{"formula": "polycrystalline CsCl-type IrAl line with an insulating liner 1 nm thick", "case": "trench twice as deep as wide, 295 K, diffuse walls, grains as long as the conductor is wide", "xc": "LAK + a Boltzmann-Landauer line model", "remark": "not checked against measurements; some of the line model's inputs missed their lab checks; the grain boundaries' resistance may not be converged", "R/L at 8 nm trench width [Ω/μm]": 23000, "R/L at 10 nm trench width [Ω/μm]": 10300, "R/L at 15 nm trench width [Ω/μm]": 2630, "R/L at 20 nm trench width [Ω/μm]": 1040, "R/L at 50 nm trench width [Ω/μm]": 63.6, "R/L at 12 nm trench width [Ω/μm]": 5530}
{"formula": "polycrystalline MnP-type NiSi line with an insulating liner 1 nm thick", "case": "trench twice as deep as wide, 295 K, diffuse walls, grain length a third of the conductor's width", "xc": "r2SCAN + a Boltzmann-Landauer line model", "remark": "not checked against measurements; some of the line model's inputs missed their lab checks; the grain boundaries' resistance may not be converged; the grain boundaries' resistance may depend on the cell", "R/L at 12 nm trench width [Ω/μm]": 3580}
{"formula": "polycrystalline C11b MoSi2 interconnect line with a 1 nm nonconducting liner", "case": "trench twice as deep as wide, 295 K, diffuse walls, grains as long as the conductor is wide", "xc": "LAK + a Boltzmann-Landauer line model", "remark": "not checked against measurements; some of the line model's inputs missed their lab checks; the grain boundaries' resistance may depend on the cell; the grain boundaries' resistance may not be converged", "R/L at 8 nm trench width [Ω/μm]": 82800, "R/L at 10 nm trench width [Ω/μm]": 37100, "R/L at 15 nm trench width [Ω/μm]": 9410, "R/L at 20 nm trench width [Ω/μm]": 3720, "R/L at 50 nm trench width [Ω/μm]": 229, "R/L at 12 nm trench width [Ω/μm]": 19800}
{"formula": "polycrystalline iridium line, fcc, with a 0.5 nm non-conducting liner", "case": "trench twice as deep as wide, 295 K, diffuse walls, grains as long as the conductor is wide", "xc": "r2SCAN + a Boltzmann-Landauer line model", "remark": "not checked against measurements; some of the line model's inputs missed their lab checks; the functionals differ widely on the bulk resistivity", "R/L at 8 nm trench width [Ω/μm]": 1570, "R/L at 10 nm trench width [Ω/μm]": 815, "R/L at 15 nm trench width [Ω/μm]": 262, "R/L at 20 nm trench width [Ω/μm]": 122, "R/L at 50 nm trench width [Ω/μm]": 13.1}